Computed values

1. Sn in place of one Si atom 4.2 Å below the Si-terminated MnP-type RhSi(011) surface, axes b < a < c: rev-vdW-DF2 vertical position of Sn above the clean surface's outermost atoms -4.20 Å, Sn displacement from the ideal lattice site 0.20 Å, nearest-neighbor Sn–Rh distance 2.57 Å, nearest-neighbor Sn–Si distance 2.79 Å, Bader charge of the tin atom 0.71 e, max. host atom displacement 0.36 Å
2. substitutional Sn at the Ni site 4.2 Å below the Al/Ni-terminated NiAl(110) surface: rev-vdW-DF2 vertical position of Sn above the clean surface's outermost atoms -4.02 Å, Sn displacement from the ideal lattice site 0.13 Å, nearest-neighbor Sn–Al distance 2.65 Å, nearest-neighbor Sn–Ni distance 2.76 Å, Bader charge of the tin atom -1.06 e, max. host atom displacement 0.34 Å
3. Sn in place of one Mo atom 2.3 Å below the stepped Mo(321) surface: rev-vdW-DF2 vertical position of Sn above the clean surface's outermost atoms -2.32 Å, Sn displacement from the ideal lattice site 0.03 Å, nearest-neighbor Sn–Mo distance 2.77 Å, Bader charge of the tin atom -0.01 e, max. host atom displacement 0.30 Å
4. Ni-terminated δ-Ni2Si(100) with Sn substituted for one Si atom 0.6 Å below the surface, axes b < a < c, Sn relaxes off the site: rev-vdW-DF2 vertical position of Sn above the clean surface's outermost atoms 0.28 Å, Sn displacement from the ideal lattice site 0.90 Å, nearest-neighbor Sn–Ni distance 2.48 Å, Bader charge of the tin atom 0.35 e, max. host atom displacement 0.20 Å
5. Sn substituting for one Ir atom 4.6 Å beneath the stepped Ir(211) surface: rev-vdW-DF2 vertical position of Sn above the clean surface's outermost atoms -4.57 Å, Sn displacement from the ideal lattice site 0.03 Å, nearest-neighbor Sn–Ir distance 2.76 Å, Bader charge of the tin atom 1.04 e, max. host atom displacement 0.08 Å
6. single tin solute atom on a substitutional site 4.6 Å below the (100) surface of tungsten: rev-vdW-DF2 vertical position of Sn above the clean surface's outermost atoms -4.63 Å, Sn displacement from the ideal lattice site 0.02 Å, nearest-neighbor Sn–W distance 2.80 Å, Bader charge of the tin atom -0.01 e, max. host atom displacement 0.09 Å
7. substitutional Sn at the Ni site 0.5 Å below the Ni/Si-terminated NiSi(111) surface, axes b < a < c: rev-vdW-DF2 (remark: a host atom moved far off its site) vertical position of Sn above the clean surface's outermost atoms -0.09 Å, Sn displacement from the ideal lattice site 0.56 Å, nearest-neighbor Sn–Ni distance 2.61 Å, nearest-neighbor Sn–Si distance 2.75 Å, Bader charge of the tin atom 0.36 e, max. host atom displacement 1.36 Å
8. single tin solute atom on a substitutional site 2.3 Å below the (111) surface of palladium: rev-vdW-DF2 vertical position of Sn above the clean surface's outermost atoms -2.16 Å, Sn displacement from the ideal lattice site 0.10 Å, nearest-neighbor Sn–Pd distance 2.75 Å, Bader charge of the tin atom 0.97 e, max. host atom displacement 0.08 Å
9. tin incorporated at one Si lattice site 1.5 Å beneath the CoSi2(111) surface (Si-terminated): rev-vdW-DF2 (remark: metastable, as the impurity lies lower away from the site) vertical position of Sn above the clean surface's outermost atoms -1.41 Å, Sn displacement from the ideal lattice site 0.05 Å, nearest-neighbor Sn–Co distance 2.44 Å, nearest-neighbor Sn–Si distance 2.73 Å, Bader charge of the tin atom 0.51 e, max. host atom displacement 0.21 Å
10. Sn in place of one Si atom in the top plane of the Si-terminated IrSi(011) surface, axes b < a < c: rev-vdW-DF2 vertical position of Sn above the clean surface's outermost atoms 0.68 Å, Sn displacement from the ideal lattice site 0.69 Å, nearest-neighbor Sn–Ir distance 2.72 Å, nearest-neighbor Sn–Si distance 2.93 Å, Bader charge of the tin atom 0.60 e, max. host atom displacement 0.23 Å